Computed values

We ran DFT (PBE) on ScGa in Pm$\bar{3}$m, #221 and found that its incompressibility is 77 GPa. We ran DFT (PBEsol) on YGaAl$_2$N$_4$ in P$\bar{4}$2m, #111 and found that its incompressibility is 165 GPa. When Pt$_3$PdGe$_4$ in Pm, #6 is calculated with PET-OMAD-S (machine-learned potential), the incompressibility is 152 GPa. When B2 YAu in Pm-3m (on the lattice of YZn) is calculated with PET-OMAD-S (machine-learned potential), the incompressibility is 98 GPa. When LuYIn$_4$Ga$_2$ in Pmm2, #25 is calculated with SevenNet-0 (machine-learned potential), the incompressibility is 53 GPa. When TiSn2SiO8 in P-1 is calculated with DFT (PBEsol), the incompressibility is 212 GPa. We ran SevenNet-l3i5 (machine-learned potential) on CeHgSn in P6$_3$mc, #186 and found that its incompressibility is 52 GPa. We ran PET-MAD-S 1.6 (machine-learned potential) on LaSc2S4I in P4/mmm and found that its incompressibility is 50 GPa. We ran PET-OMat-S (machine-learned potential) on NaLi$_2$CuHfSe$_4$ in P$\bar{4}$2m, #111 and found that its incompressibility is 25 GPa. We ran PW91 on half-Heusler ScNiBi in F-43m and found that its incompressibility is 91 GPa. When Ta$_2$VC$_3$ in Immm, #71 is calculated with PET-OMAD-S (machine-learned potential), the incompressibility is 295 GPa. When WC-type ZrS in P$\bar{6}$m2, #187 is calculated with MACE-MPA-0 (machine-learned potential), the incompressibility is 194 GPa. When ZrSnS$_4$ in P2/m, #10 is calculated with DFT-LDA, the incompressibility is 45 GPa. We ran DFT (PBE) on Cu in Fm-3m and found that its incompressibility is 138 GPa. When it is measured, the bulk modulus is 137 GPa (300 K). We ran PET-MAD-S 1.6 (machine-learned potential) on cubic perovskite PbHfO$_3$ and found that its incompressibility is 177 GPa. In the lab, PbHfO3 (orthorhombic perovskite, Pbam) shows a bulk modulus of 142 GPa. We ran DFT (PBE) on Al$_4$PBi$_2$Sb in P3m1, #156 and found that its incompressibility is 48 GPa.